According to ωB97M-V/SMD//B3LYP-D4, the aqueous cleavage of the Si-N bond of Si(OPO(OH)2)(OH)2-NHSiH3 (a cluster model of nitride in phosphoric acid) by OH⁻ with N(CH3)4⁺ (3 further explicit waters, etchant at 1 mol/L, its parts already together, associative path) (remark: this method missed its lab check; ωB97M-V's Si-N barriers are far below those from measured etch rates) has a Gibbs energy barrier at 25 °C (largest rise from the reactants or any minimum reached first) of 60.5 kJ/mol and a log10 of the Eyring rate per bond in s⁻¹ (25 °C, 1 mol/L of preassociated etchant) of 2.2.
According to ωB97M-V/C-PCM//B3LYP-D4, aqueous Si–Ge hydrolysis (cluster: Si(GeH₃)₂(OH)-GeH₃, model for: SiGe, reagent: H2O, assisting species: NH₃) (3 further explicit waters, etchant at 1 mol/L, an alternative to the lowest path found, associative path) (remark: this method missed its lab check; ωB97M-V's barriers for Ge and SiGe are far above those from measured etch rates) has a Gibbs energy barrier at 25 °C (largest rise from the reactants or any minimum reached first) of 59.7 kJ/mol.
At the ωB97M-V/C-PCM//B3LYP-D4 level, the aqueous cleavage of the Sc-N bond of ScF2(H2O)-NHSc(OH)2(H2O) (a cluster model of ScN) by HF2⁻ (3 further explicit waters, etchant at 1 mol/L, a path on which the metal first binds the new group) (remark: this method missed its lab check; the metal has fewer neighbors than in many solids, so may react far more easily than its film; the metal may hold too few waters; ωB97M-V's barriers on metals are below measured ones; forms with a further bridge, which can be much lower, were left out) shows a Gibbs energy barrier at 25 °C (largest rise from the reactants or any minimum reached first) of 49.7 kJ/mol and a log10 of the Eyring rate per bond in s⁻¹ (25 °C, 1 mol/L of etchant) of 4.1.
At the ωB97M-V/C-PCM//B3LYP-D4 level, the aqueous cleavage of the Si-C bond of SiF3-CH=CH2 (a cluster model of a low-k film, as made or after a plasma) by HF (3 further explicit waters, etchant at 1 mol/L, associative path) (remark: this method missed its lab check) shows a Gibbs energy barrier at 25 °C (largest rise from the reactants or any minimum reached first) of 114.8 kJ/mol and a log10 of the Eyring rate per bond in s⁻¹ (25 °C, 1 mol/L of etchant) of -7.3.
At the LC-ωPBE-D3(BJ)/SMD//B3LYP-D4 level, the aqueous reaction of water with the AlN model cluster Al(OH)₂(H₂O)-NH₂ that breaks the Al–N bond (3 further explicit waters, in pure water, hydrolysis) (remark: this method missed its lab check; the metal has fewer neighbors than in many solids, so may react far more easily than its film; the metal may hold too few waters; ωB97M-V's barriers on metals are below measured ones) shows a Gibbs energy barrier at 25 °C (largest rise from the reactants or any minimum reached first) of 38.8 kJ/mol and a log10 of the Eyring rate per bond in s⁻¹ (25 °C, in pure water) of 6.0.
At the ωB97M-V/C-PCM//B3LYP-D4 level, the aqueous cleavage of the Sn-N bond of SnF3-NHSn(OH)3 (a cluster model of the oxidised surface of a nitride of Sn) by water (3 further explicit waters, in pure water, hydrolysis) (remark: this method missed its lab check; the metal has fewer neighbors than in many solids, so may react far more easily than its film; the metal may hold too few waters; ωB97M-V's barriers on metals are below measured ones; forms with a further bridge, which can be much lower, were left out) shows a Gibbs energy barrier at 25 °C (largest rise from the reactants or any minimum reached first) of 86.4 kJ/mol and a log10 of the Eyring rate per bond in s⁻¹ (25 °C, in pure water) of -2.3.
According to ωB97M-V/SMD//B3LYP-D4, OH⁻-mediated Si–O bond scission in the SiO₂ model cluster Si(OH)₂F-OSiH₃ in water (4 further explicit waters, etchant at 1 mol/L, associative path) (remark: this method missed its lab check) has a Gibbs energy barrier at 25 °C (largest rise from the reactants or any minimum reached first) of 60.3 kJ/mol, a log10 of the Eyring rate per bond in s⁻¹ (25 °C, 1 mol/L of etchant) of 2.2 and a log10 of the second-order Eyring rate constant per bond in L mol⁻¹ s⁻¹ (25 °C, dilute limit) of 8.2.
According to ωB97M-V/C-PCM//B3LYP-D4, the aqueous cleavage of the Si-Si bond of SiF3-SiF3 (a cluster model of silicon) by F⁻ (3 further explicit waters, etchant at 1 mol/L, associative path) (remark: this method missed its lab check) has a Gibbs energy barrier at 25 °C (largest rise from the reactants or any minimum reached first) of 46.2 kJ/mol and a log10 of the Eyring rate per bond in s⁻¹ (25 °C, 1 mol/L of etchant) of 4.7.
At the ωB97M-V/C-PCM//B3LYP-D4 level, silicon oxidation by aqueous H₂O₂ in the cluster approximation (Si-Si bond of SiH(SiH₃)₂-SiH₃) (4 further explicit waters, etchant at 1 mol/L, an alternative to the lowest path found, one-step oxidation) (remark: this method missed its lab check) shows a Gibbs energy barrier at 25 °C (largest rise from the reactants or any minimum reached first) of 142.2 kJ/mol.
At the r²SCAN-D4/SMD//B3LYP-D4 level, Al(OH)F(H₂O)–NHAl(OH)₂(H₂O) + H₃O⁺(aq) (Al–N acid hydrolysis, AlN cluster model) (3 further explicit waters, etchant at 1 mol/L, hydrolysis) (remark: this method missed its lab check; the metal has fewer neighbors than in many solids, so may react far more easily than its film; the metal may hold too few waters; ωB97M-V's barriers on metals are below measured ones; forms with a further bridge, which can be much lower, were left out) shows a Gibbs energy barrier at 25 °C (largest rise from the reactants or any minimum reached first) of 66.2 kJ/mol and a log10 of the Eyring rate per bond in s⁻¹ (25 °C, 1 mol/L of etchant) of 1.2.
At the PBE0-D3(BJ)/SMD//B3LYP-D4 level, Si-N bond breaking by H2O (NH₃-assisted, aqueous, Si3N4 cluster model Si(NH₂)₂F-N(SiH₃)₂) (3 further explicit waters, etchant at 1 mol/L, an alternative to the lowest path found, associative path) (remark: this method missed its lab check; ωB97M-V's Si-N barriers are far below those from measured etch rates) shows a Gibbs energy barrier at 25 °C (largest rise from the reactants or any minimum reached first) of 70.7 kJ/mol.
At the PBE0-D3(BJ)/SMD//B3LYP-D4 level, the aqueous cleavage of the Si-C bond of Si(OH)-CH2 at a corner of the cage Si4(CH2)6, whose other corners bear H (a cluster model of SiC) by water (3 further explicit waters, in pure water, dissociative path) (remark: this method missed its lab check) shows a Gibbs energy barrier at 25 °C (largest rise from the reactants or any minimum reached first) of 194.8 kJ/mol and a log10 of the Eyring rate per bond in s⁻¹ (25 °C, in pure water) of -21.3.
According to PBE0-D3(BJ)/SMD//B3LYP-D4, the aqueous oxidation of the Si-Si bond of SiH(SiH3)(OH)-SiH3 (a cluster model of silicon) by peracetic acid with HF (3 further explicit waters, etchant at 1 mol/L, its parts already together, multistep oxidation) (remark: this method missed its lab check) has a Gibbs energy barrier at 25 °C (largest rise from the reactants or any minimum reached first) of 71.4 kJ/mol and a log10 of the Eyring rate per bond in s⁻¹ (25 °C, 1 mol/L of preassociated etchant) of 0.3.
At the PBE0-D3(BJ)/SMD//B3LYP-D4 level, the aqueous cleavage of the Si-O bond of Si(OSiH3)(OH)2-OH (a cluster model of SiO2) by water (helped by H3PO4) (3 further explicit waters, etchant at 1 mol/L, associative path) (remark: this method missed its lab check) shows a Gibbs energy barrier at 25 °C (largest rise from the reactants or any minimum reached first) of 77.5 kJ/mol and a log10 of the Eyring rate per bond in s⁻¹ (25 °C, 1 mol/L of etchant) of -0.8.
According to r²SCAN-D4/SMD//B3LYP-D4, the Si–O bond-breaking reaction of the OH⁻ anion with the aluminum silicate cluster SiF₃-OAl(OH)₂(H₂O) in water (3 further explicit waters, etchant at 1 mol/L, associative path) (remark: this method missed its lab check; rough, as its top isn't a saddle; the metal has fewer neighbors than in many solids, so may react far more easily than its film; the metal may hold too few waters; forms with a further bridge, which can be much lower, were left out) has a Gibbs energy barrier at 25 °C (largest rise from the reactants or any minimum reached first) of 32.8 kJ/mol and a log10 of the Eyring rate per bond in s⁻¹ (25 °C, 1 mol/L of etchant) of 7.1.
At the LC-ωPBE-D3(BJ)/SMD//B3LYP-D4 level, Si-N bond breaking in silicon nitride (modeled by the cluster Si(NH₂)(OH)₂-NHSiH₃) by an aqueous F⁻/NH₄⁺ etchant (3 further explicit waters, etchant at 1 mol/L, its parts already together, associative path) (remark: this method missed its lab check; probably overstates the barrier, as another protonated group would leave first; ωB97M-V's Si-N barriers are far below those from measured etch rates) shows a Gibbs energy barrier at 25 °C (largest rise from the reactants or any minimum reached first, even off the path) of 55.7 kJ/mol and a log10 of the Eyring rate per bond in s⁻¹ (25 °C, 1 mol/L of preassociated etchant) of 3.0.
According to PBE0-D3(BJ)/SMD//B3LYP-D4, the aqueous-phase Si-H cleavage reaction between HF and the Si(SiH₃)₃-H cluster representing silicon (4 further explicit waters, etchant at 1 mol/L, associative path) (remark: this method missed its lab check) has a Gibbs energy barrier at 25 °C (largest rise from the reactants or any minimum reached first) of 89.0 kJ/mol and a log10 of the Eyring rate per bond in s⁻¹ (25 °C, 1 mol/L of etchant) of -2.8.
According to LC-ωPBE-D3(BJ)/SMD//B3LYP-D4, the aqueous cleavage of the Si-O bond of Si(OSiH3)3-OH (a cluster model of SiO2) by water (helped by F⁻) (3 further explicit waters, etchant at 1 mol/L, an alternative to the lowest path found, associative path) (remark: this method missed its lab check) has a Gibbs energy barrier at 25 °C (largest rise from the reactants or any minimum reached first) of 74.5 kJ/mol.
At the LC-ωPBE-D3(BJ)/SMD//B3LYP-D4 level, Ge–Ge bond rupture on H₂O attack in aqueous medium (germanium represented by the cluster GeH₂(GeH₃)–GeH₃) (6 further explicit waters, in pure water, direct path with no adduct) (remark: this method missed its lab check; rough, as its top isn't a saddle; ωB97M-V's barriers for Ge and SiGe are far above those from measured etch rates) shows a Gibbs energy barrier at 25 °C (largest rise from the reactants or any minimum reached first) of 173.4 kJ/mol and a log10 of the Eyring rate per bond in s⁻¹ (25 °C, in pure water) of -17.6.
At the r²SCAN-D4/SMD//B3LYP-D4 level, the aqueous cleavage of the Si-O bond of Si(OH)3-OAl(OH)3⁻ (a cluster model of a silicate of Al) by F⁻ (3 further explicit waters, etchant at 1 mol/L, an alternative to the lowest path found, associative path) (remark: this method missed its lab check; continuum solvation is poor at so high a charge; the metal has fewer neighbors than in many solids, so may react far more easily than its film; the metal may hold too few waters; forms with a further bridge, which can be much lower, were left out) shows a Gibbs energy barrier at 25 °C (largest rise from the reactants or any minimum reached first) of 86.1 kJ/mol.
At the LC-ωPBE-D3(BJ)/SMD//B3LYP-D4 level, the breaking of the Hf-O bond by H₃PO₄(aq) in hafnium silicate modeled as the cluster Hf(OSiH₃)₂(OH)-OSiH₃ (3 further explicit waters, etchant at 1 mol/L, a path on which the metal first binds the new group) (remark: this method missed its lab check; the metal has fewer neighbors than in many solids, so may react far more easily than its film; the metal may hold too few waters; ωB97M-V's barriers on metals are below measured ones; forms with a further bridge, which can be much lower, were left out) shows a Gibbs energy barrier at 25 °C (largest rise from the reactants or any minimum reached first) of 59.2 kJ/mol and a log10 of the Eyring rate per bond in s⁻¹ (25 °C, 1 mol/L of etchant) of 2.4.
At the LC-ωPBE-D3(BJ)/SMD//B3LYP-D4 level, the aqueous cleavage of the Ge-Ge bond of GeH(GeH3)(OH)-GeH3 (a cluster model of germanium) by F⁻ with NH4⁺ (3 further explicit waters, etchant at 1 mol/L, its parts already together, an alternative to the lowest path found, direct path with no adduct) (remark: this method missed its lab check; ωB97M-V's barriers for Ge and SiGe are far above those from measured etch rates) shows a Gibbs energy barrier at 25 °C (largest rise from the reactants or any minimum reached first) of 140.1 kJ/mol.
According to ωB97M-V/C-PCM//B3LYP-D4, NH₂O⁻-mediated Ge–Si bond scission in the SiGe model cluster GeH₃-SiH₃ in water (3 further explicit waters, etchant at 1 mol/L, direct path with no adduct) (remark: this method missed its lab check; ωB97M-V's barriers for Ge and SiGe are far above those from measured etch rates) has a Gibbs energy barrier at 25 °C (largest rise from the reactants or any minimum reached first) of 118.5 kJ/mol and a log10 of the Eyring rate per bond in s⁻¹ (25 °C, 1 mol/L of etchant) of -8.0.
At the r²SCAN-D4/SMD//B3LYP-D4 level, the splitting of the silicon model compound Si(SiH₃)(OH)₂-SiH₃ at the Si-Si bond by HF in water (no further explicit waters, etchant at 1 mol/L, direct path with no adduct) (remark: this method missed its lab check) shows a Gibbs energy barrier at 25 °C (largest rise from the reactants or any minimum reached first) of 132.9 kJ/mol and a log10 of the Eyring rate per bond in s⁻¹ (25 °C, 1 mol/L of etchant) of -10.5.
At the ωB97M-V/C-PCM//B3LYP-D4 level, OH⁻-mediated Si–O bond scission in the SiO₂ model cluster Si(OH)F₂-OSiH₃ in water (6 further explicit waters, etchant at 1 mol/L, associative path) (remark: this method missed its lab check) shows a Gibbs energy barrier at 25 °C (largest rise from the reactants or any minimum reached first) of 60.5 kJ/mol and a log10 of the Eyring rate per bond in s⁻¹ (25 °C, 1 mol/L of etchant) of 2.2.
According to ωB97M-V/C-PCM//B3LYP-D4, the aqueous In–P oxidation reaction between H₂O₂ and the In(OH)₂(H₂O)–PH₂ molecular cluster model of InP (1 further explicit water, etchant at 1 mol/L, an alternative to the lowest path found, multistep oxidation) (remark: this method missed its lab check; probably too high, as this functional overestimates saddles with a long O-O bond; the metal has fewer neighbors than in many solids, so may react far more easily than its film; the metal may hold too few waters; ωB97M-V's barriers on metals are below measured ones) has a Gibbs energy barrier at 25 °C (largest rise from the reactants or any minimum reached first) of 132.5 kJ/mol.
According to LC-ωPBE-D3(BJ)/SMD//B3LYP-D4, the breaking of the germanium-germanium bond in Ge(GeH₃)(OH)₂-GeH₃ (a molecular model of germanium) by the OH⁻ ion in water (no further explicit waters, etchant at 1 mol/L, associative path) (remark: this method missed its lab check; with so few waters the barrier may be far off; ωB97M-V's barriers for Ge and SiGe are far above those from measured etch rates) has a Gibbs energy barrier at 25 °C (largest rise from the reactants or any minimum reached first) of 55.0 kJ/mol and a log10 of the Eyring rate per bond in s⁻¹ (25 °C, 1 mol/L of etchant) of 3.2.
According to r²SCAN-D4/SMD//B3LYP-D4, HF attack with Si–N bond breaking at the SiF₂-NH site of a SiF₂NH(SiH₂NH) ring cluster representing silicon nitride in aqueous medium (3 further explicit waters, etchant at 1 mol/L, associative path) (remark: this method missed its lab check; ωB97M-V's Si-N barriers are far below those from measured etch rates) has a Gibbs energy barrier at 25 °C (largest rise from the reactants or any minimum reached first) of 27.8 kJ/mol and a log10 of the Eyring rate per bond in s⁻¹ (25 °C, 1 mol/L of etchant) of 7.9.
At the ωB97M-V/C-PCM//B3LYP-D4 level, Si–Si bond cleavage in the silicon cluster model SiH(SiH₃)(OH)-SiH₃ by HF₂⁻ in the presence of NH₄⁺ in aqueous solution (3 further explicit waters, etchant at 1 mol/L, its parts already together, associative path) (remark: this method missed its lab check) shows a Gibbs energy barrier at 25 °C (largest rise from the reactants or any minimum reached first) of 77.7 kJ/mol and a log10 of the Eyring rate per bond in s⁻¹ (25 °C, 1 mol/L of preassociated etchant) of -0.8.
According to ωB97M-V/SMD//B3LYP-D4, the GeF₃-SnH₃ + HO₂⁻ reaction in aqueous solution (Ge–Sn bond oxidation, GeSn cluster model) (3 further explicit waters, etchant at 1 mol/L, an alternative to the lowest path found, multistep oxidation) (remark: this method missed its lab check; rough, as a constrained structure stands in for a saddle; probably too high, as this functional overestimates saddles with a long O-O bond) has a Gibbs energy barrier at 25 °C (largest rise from the reactants or any minimum reached first) of 81.8 kJ/mol.
According to ωB97M-V/C-PCM//B3LYP-D4, the Si–C cleavage reaction Si(OSiH₃)(OH)₂–CH₃ + OH⁻ + N(CH₃)₄⁺ in water (cluster model of low-κ OSG) (3 further explicit waters, etchant at 1 mol/L, its parts already together, associative path) (remark: this method missed its lab check; B3LYP-D4 and ωB97M-V disagree, so the saddle may be misplaced) has a Gibbs energy barrier at 25 °C (largest rise from the reactants or any minimum reached first) of 125.8 kJ/mol and a log10 of the Eyring rate per bond in s⁻¹ (25 °C, 1 mol/L of preassociated etchant) of -9.2.
At the ωB97M-V/SMD//B3LYP-D4 level, the Si(OH)₂-Si bond along an edge of a ten-atom silicon cage with H caps, as on Si(100), under aqueous H₂O₂/HF oxidation (3 further explicit waters, etchant at 1 mol/L, its parts already together, multistep oxidation) (remark: this method missed its lab check) shows a Gibbs energy barrier at 25 °C (largest rise from the reactants or any minimum reached first) of 85.6 kJ/mol and a log10 of the Eyring rate per bond in s⁻¹ (25 °C, 1 mol/L of preassociated etchant) of -2.2.